Simulation summary

At the DFT (PBEsol) level, NiIr3 (space group Pm-3m) shows a magnetic moment of 0.36 μ_B/atom.

According to r2SCAN meta-GGA, the (11-20) CoNaOTe surface (space group R3m, No. 160) (9.8 Å thick layer) (remark: doubtful: the cells may differ in a second way, such as a distortion that only some of them made, so their differences needn't come from the stated change) has a magnetic moment of 0.50 μ_B/atom.